A film, in (100) orientation, of CoZnSn (thickness t ≈ 10 Å (ordered-cell indices), Fe substitution at the outermost Co sites) was studied in LDA, where its workfunction equals 4.4 eV.
tetragonal Rb₄KF₅ (space group I4/m, tetragonal) was studied in HSE06 (remark: doubtful), where its directional harmonic mean hole mass ⟨1/mh*⟩⁻¹ equals 2.848 m₀.
Within r²SCAN, monoclinic Zn₄SeTeS₂ (space group Cm, monoclinic) is found to have an arithmetic mean of the Voigt and Reuss shear moduli of 30.77 GPa, a VRH Young's modulus of 79.88 GPa, a highest zone-center phonon frequency of the computed cell of 301.1 1/cm, a ΔE_mix vs. Cm Zn₄SeTe₃ and Cm Zn₄SeS₃ of 37.48 meV/atom, a ν (Hill average) of 0.298 and a longitudinal wave velocity of the polycrystalline aggregate of 4.645 km/s.
cubic Rb₂MnHgCl₆(100) (space group Fm3̄m, cubic) (thickness t = 10.8 Å) was studied in r²SCAN (remark: not the ground state), where its conduction band minimum below the vacuum level equals 4.9 eV.